TiSi2 (space group Cmcm), Al on Si's site, the 4c Si site whose nearest neighbor is Si at 2.38 Å by GGA-PBEsol (remark: not checked against measurements) → formation energy relative to that of Al's most stable site (extreme Ti-rich limit, where a native defect costs no energy) 0.16 eV, formation energy relative to that of Al's most stable site (extreme Si-rich limit, where a native defect costs no energy) 0.16 eV, formation energy relative to that of Al's most stable site (chemical potentials midway between their two extremes) 0.16 eV